{"compound": "H₂SO₄-induced splitting of Si(OSiH₃)F₂-OSiH₃ (SiO₂ model cluster) at its Si–O bond under aqueous conditions", "system": "explicit solvation by 3 extra waters, 1 molar etchant in preassociated form, associative channel", "method": "PBE0-D3(BJ)/SMD//B3LYP-D4", "remark": "this method missed its lab check", "G_rel of the reactant complex (RC) at 25 °C, with the infinitely separated reactants set to zero [kJ/mol]": 37.0, "relative Gibbs energy of TS1 (Si-O formation, 25 °C, separated reactants taken as zero) [kJ/mol]": 64.4, "relative Gibbs energy of intermediate 1 (adduct, 25 °C, separated reactants = 0) [kJ/mol]": 58.1, "free energy of intermediate 2 (an adduct) with respect to the isolated reactants at 25 °C [kJ/mol]": 73.5, "ΔGPC relative to isolated reactants (T = 25 °C) [kJ/mol]": 53.4}
{"compound": "gaseous AlH2(PH3)", "system": "name: dihydrido(phosphine)aluminium", "method": "binary-encounter-Bethe (BEB) theory on Hartree-Fock orbitals with an ωB97M-V threshold", "remark": "not checked against measurements", "total electron-impact ionization cross section at 8 eV [Å²]": 0.539, "total electron-impact ionization cross section at 10 eV [Å²]": 1.18, "total electron-impact ionization cross section at 12 eV [Å²]": 1.89, "total electron-impact ionization cross section at 15 eV [Å²]": 3.25, "total electron-impact ionization cross section at 20 eV [Å²]": 5.55, "total electron-impact ionization cross section at 30 eV [Å²]": 8.18}
{"compound": "a regular Al-Sn bond near the interface of amorphous Al2O3 on SnO(001)", "system": "0.7 Å into the SnO from interface 1, total charge 0, reaction: Al-Sn + H2 → Al-H + H-Sn", "method": "HSE06+D3(BJ) + transition-state theory with a kT/h prefactor", "remark": "one path at one site in one model; the reactants have a lower arrangement; not checked against measurements", "log10 of the forward rate constant (s⁻¹) from the ZPE-corrected barrier at 125 °C": -20.6, "log10 of the forward rate constant (s⁻¹) from the ZPE-corrected barrier at 400 °C": -6.7}
{"compound": "a free-standing (110) film of 4 cation layers cut from tetragonal (P42/nmc) HfO2", "system": "indexed on a 3.6 × 3.6 × 5.2 Å cell, in-plane lattice relaxed, with areas as cut, bare, held to its symmetry", "method": "r2SCAN on r2SCAN+rVV10 geometries", "remark": "not checked against measurements; keeps its phase only while its symmetry is held", "surface energy σ (mean of both faces) [J m⁻²]": 2.18, "energy measured from that of the bulk P21/c monoclinic structure [meV per cation]": 1030.3, "absolute vacuum-level difference between the two surfaces [eV]": 0.00}
{"compound": "La/F co-substituted polar orthorhombic HfO₂, La at 6.25% of the cation sublattice and F at 3.12% of the anion sublattice", "system": "zero stress, single Hf₃₀La₂O₆₂F₂ SQS, lowest-energy unconstrained switching path found, 32 f.u. reversed", "method": "DFT (PBEsol)", "remark": "not checked against measurements", "ΔEsw (switching barrier) [meV per formula unit]": 51.6}
{"compound": "an isolated pair of neutral Ge and Sr atoms", "system": "lowest electronic state found, spin-unrestricted", "method": "scalar-relativistic r2SCAN", "twice the total spin projection (2S_z) at 0.3 Å": 2, "twice the total spin projection (2S_z) at 0.35 Å": 2, "twice the total spin projection (2S_z) at 0.4 Å": 2, "twice the total spin projection (2S_z) at 0.45 Å": 2, "twice the total spin projection (2S_z) at 0.5 Å": 2, "twice the total spin projection (2S_z) at 0.6 Å": 4}
{"compound": "cubic cobalt disilicide (CoSi₂)", "space_group": "Fm-3m, No. 225", "system": "Cu-for-Si substitution", "method": "r2SCAN meta-GGA", "remark": "not checked against measurements", "Cu impurity formation energy, referenced to bulk Cu and bulk Si [eV]": 1.66}
{"compound": "gaseous CH3CH2CCH", "system": "p = 10 Pa, p(N₂) = 100 Pa", "method": "unimolecular rate theory on r2SCAN-D4//PBE0-D3(BJ)", "remark": "the same calculation in ωB97M-V missed its lab check on main-group rates; faster routes may be missing", "log10 of an upper bound on the total one-step unimolecular decomposition rate in s⁻¹ at 100 °C": -21.2, "log10 of an upper bound on the total one-step unimolecular decomposition rate in s⁻¹ at 200 °C": -12.9, "log10 of an upper bound on the total one-step unimolecular decomposition rate in s⁻¹ at 300 °C": -7.7, "log10 of an upper bound on the total one-step unimolecular decomposition rate in s⁻¹ at 400 °C": -4.2, "T at which k_uni,max = 0.01 s⁻¹ (upper bound, all one-step unimolecular decomposition channels) [°C]": 485}
{"compound": "hexagonal ruthenium metal (Ru)", "space_group": "P6₃/mmc, No. 194", "system": "cleavage along a (0001) plane doped with Be at Ru sites, Γ_Be = 3.95 nm⁻² (1 per 4 primitive 2D cells), cell charge q = 0, cleaved between atomic planes spaced by 2.13 Å", "method": "r2SCAN+rVV10 on r2SCAN geometries", "remark": "the same calculation in r2SCAN missed its lab check", "segregation energy per Be atom from the bulk to the relaxed fracture surface (negative for an embrittler) [eV]": -0.87, "relative change in relaxed W_sep vs. the pure crystal [%]": -8.5}
{"compound": "indium(III) phosphide (InP)", "system": "Mo interstitial", "method": "r2SCAN+rVV10", "QTAIM charge of the Mo atom with the defect in the +3 charge state [e]": 0.85, "QTAIM charge of the Mo atom with the defect in the +2 charge state [e]": 0.73, "QTAIM charge of the Mo atom with the defect in the +1 charge state [e]": 0.58}
{"compound": "amorphous In-Zn mixed oxide with a molar In-to-Zn ratio of 5:1", "system": "O atom (bonded to 3 In at 2.02 to 2.13 Å), quenched sample no. 2, free of defects", "method": "r2SCAN meta-GGA", "remark": "such values missed their lab check; a learned potential made the glass", "¹⁷O C_Q [MHz]": 4.36, "EFG asymmetry parameter η": 0.46}
{"compound": "gas-phase reaction [Sc(SMe)3]2 → 2 Sc(SMe)3", "method": "a collision-limit estimate on ωB97M(2)//PBE0-D3(BJ)", "remark": "not checked against measurements", "upper-limit estimate of log10(k∞ / s⁻¹) at T = 200 °C": -9.3, "upper-limit estimate of log10(k∞ / s⁻¹) at T = 300 °C": -3.9, "upper-limit estimate of log10(k∞ / s⁻¹) at T = 400 °C": -0.2}
{"compound": "one Ru atom on a perfect GaSe monolayer without a substrate", "method": "r2SCAN+rVV10", "remark": "this method missed its lab check", "binding strength at the deepest site, measured from the isolated atom (positive if bound) [eV]": 5.05, "energy at the penetration transition state, referenced to the free atom [eV]": -1.30, "relative energy of the deepest site (zero: Ru atom in its bulk) [eV]": 1.63, "relative energy of the pass-through transition state (zero: Ru atom in its bulk) [eV]": 5.38}
{"compound": "hexagonal tantalum mononitride (TaN)", "space_group": "P-6m2, No. 187", "system": "diffusion of interstitial F, along [001], where transport is fastest, 1 bar F₂ atmosphere, treated as an ideal dilute solution without compound formation", "method": "r2SCAN + harmonic transition-state theory", "remark": "not checked against measurements; a lower path may have been missed", "log₁₀[Φ/(atoms m⁻¹ s⁻¹)] at 100 °C": -46.2, "log₁₀[Φ/(atoms m⁻¹ s⁻¹)] at 400 °C": -17.7, "log₁₀[Φ/(atoms m⁻¹ s⁻¹)] at 800 °C": -4.4}
{"compound": "gas-phase reaction Si(NMe2)3(O2CH) → Si(NMe2)3 + O2CH", "method": "ωB97M(2)//PBE0-D3(BJ)", "remark": "not checked against measurements", "ΔH_diss(298 K) of the bond [kJ/mol]": 533.4}
{"compound": "reaction cyclo[CH(SiI)CHCHCHCH]* → cyclo[CH(Si)CHCHCHCH]* + I* on Si-terminated hexagonal MoSi2(10-11)", "method": "harmonic transition-state theory on rev-vdW-DF2", "remark": "this method missed its lab check on barriers; the surface itself rearranges", "log10 of the reverse rate constant in s⁻¹ at 300 °C, per site at unit coverages": 3.7}